Calculated properties

compound; case; method; average rhodium 3d5/2 XPS binding energy (initial-state estimate) [eV]; range of initial-state Rh 3d5/2 binding energies across sites [eV]
CsCl-type MgRh; element: Rh; r2SCAN, initial state alone; 305.64; 0.00